Calculations on the reaction Si(nPr)(OMe)3 → Si(nPr)(OMe)2* + OMe* (Si(nPr)(OMe)3 = trimethoxy(propyl)silane) on bare Mo(110) slab (surface cell area 1.12 nm²) with RPBE//r2SCAN+rVV10 (remark: r2SCAN+rVV10 missed its lab check on barriers; a lower path may exist) yield a transition-state energy (relative to the separated reactants) of 0.34 eV and a largest barrier from a minimum on the path itself of 0.02 eV.

With DFT-HSE06, we obtain for Te on the O site in monoclinic ZrO₂ (3-fold Zr-coordinated O site, mean distance 2.09 Å, total magnetic moment 1 μB for q = +3 and 0 μB for q = +2, metastable configuration for q = +3) (remark: it has rearranged away from the named sites; one charge is never the lowest (negative U)) a mass-weighted displacement ΔQ between the charge states (+3/+2) of 2.29 amu^½ Å and a largest displacement of an atom between the charge states (+3/+2) of 0.22 Å.

Calculations on an O atom (bonded to 3 In; 2.70 Å from the defect) at an O vacancy (charge 0; the missing O was bonded to 3 In and 1 Ga; nearest metals In at 1.5 Å, Ga at 1.8 Å, In at 2.6 Å, In at 2.7 Å and Ga at 3.2 Å) in amorphous InGaZnO₄ with a low mass density of 5.53 g cm⁻³ with DFT-r2SCAN (remark: not checked against measurements; a learned potential made the glass; includes a lasting rearrangement of the glass; with the core hole its sign may differ) yield an initial-state O 1s binding-energy shift (relative to its element's mean in the defect-free film) of 0.03 eV and an initial-state O 1s binding-energy shift (relative to the same atom without the defect) of 0.29 eV.

Calculations on As at an interstitial site in ordered Hf₀.₅Zr₀.₅O₂ (Cmmm, orthorhombic) with r2SCAN with HSE06 band edges (remark: a lower state may be missing; such peaks were too low in GaN) yield an emission peak if radiative (hole capture at charge -1) of 1.90 eV.